P63/mmc WS2(0001) on P3221 SiO2(10-10) by r2SCAN+rVV10 → interfacial dipole shift -0.306 eV
orthorhombic Sc2Ge (Cmcm, No. 63), no spin by r2SCAN → formation energy from the elements -0.73 eV atom⁻¹